Simulation summary

1. YSc3Te6 in Fdd2: r2SCAN+rVV10 volume 31 Å³/atom
2. Y7Zn2H10(0 0 1) in I4/mmm, #139: DFT (r2SCAN) surface energy per unit area 1.5 J m-2
3. MgAl3GeN5 in P21, #4: DFT (r2SCAN) ΔEf -1.3 eV/atom
4. YMgAuO3 in P63mc, #186: DFT (r2SCAN) magnetic moment per atom 0.0 μB/atom